At the r²SCAN+rVV10 level, Cu2O (P43212) shows a structural energy difference relative to the Pn-3m form of 143.0 meV per atom.